Computed values

compound & system & theory & remark & result \\
\hline
otherwise H-covered Si(001)-2×1 & band of the rock of SiH3 bonded to Ge (2 modes per cell) at the reacting site after the step SiH3Cl(g) → SiH3* + Cl* (at neighbouring atoms of two dimers in one row (bare Ge and bare Ge)), 2.4 nm² cell & DFT-PBEsol & the product may have lower forms & harmonic wavenumber (intensity-weighted mean) 482 cm-1 \\
alpha-Al₂O₃ & interstitial Co atom (Coᵢ), net spin 2 μB at charge +1 and 1 μB at charge 0 & DD-r²SCAN & one charge is never the lowest (negative U); such values missed their lab check & relaxation energy (charge +1, from the geometry of charge 0) 2.72 eV; Huang Rhys factor (charge +1, from the geometry of charge 0) 68; effective phonon energy (charge +1, along the +1/0 configuration coordinate) 36 meV; effective phonon energy (charge 0, along the +1/0 configuration coordinate) 31 meV; emission width at 0 K (hole capture at charge 0) 0.73 eV \\
the reaction PtCl2(CO)2* + SiI3* → PtCl(CO)2* + SiClI3* on Si-terminated PtSi(011) (axes b < a < c) & - & harmonic transition-state theory on RPBE//rev-vdW-DF2 & a bond is so stretched that an adsorbate may be little more than its pieces; a pose with a barely broken bond is lower; the path may rise further; only an estimate, as no saddle converged & log10 of the backward rate constant in s⁻¹ (300 °C, per site at unit coverages) 12.0 \\
O-deficient t-Hf₀.₅Zr₀.₅O₂ (P42/nmc) with 1.56% of O sites vacant and uncompensated & clamped to the polar phase's (001) plane at 0% biaxial strain, in its own lowest orientation, one quasi-random Hf16Zr16O63 cell & DFT-PBEsol & not checked against measurements & shortest edge of the pseudocubic cell 5.034 Å; middle edge of the pseudocubic cell 5.050 Å; longest edge of the pseudocubic cell 5.241 Å \\